Calculations on an O atom (bonded to 3 In and 1 Zn; 2.62 Å from the defect) at interstitial H (charge +1; as a hydroxyl; nearest metals Zn at 2.4 Å, Zn at 2.4 Å, In at 2.6 Å, Ga at 2.7 Å and In at 2.9 Å) in amorphous multicomponent oxide with In, Ga and Zn cations in a mole ratio of 5:1:6 with HSE06 on r2SCAN geometries (remark: such values missed their lab check; a learned potential made the glass) yield a ¹⁷O quadrupolar coupling constant C_Q of 2.17 MHz.
With r2SCAN on HSE06 geometries, we obtain for a pair made of the H interstitial and Ti-site Al (H_{i}–Al_{Ti}) in antiferrodistortive strontium titanium trioxide (charge +1, spin 1/2, about C1 symmetry, nucleus: Ti with 6 O at 1.84 to 2.17 Å, 2.17 Å from the atom with the most spin) (remark: some of the distortion may be the host's own; in a test radical the isotropic part was over 25% off the all-electron value) a ⁴⁷Ti isotropic hyperfine coupling constant of 1.50 MHz and a dipolar hyperfine constant T for ⁴⁷Ti (A∥ = a_iso + 2T) of -0.24 MHz.